formula  space group  system  method  strain energy Es [meV per atom]  σ (uniaxial, tension positive) [GPa]
monoclinic indium orthotantalate  -  -3% uniaxial strain along [100]  PET-OMat-S (machine-learned potential)  4.632  -3.898
Ag6 Ge2 O7  P2_1  -2% uniaxial strain along [001]  PET-OMAD-S (machine-learned potential)  0.414  -0.517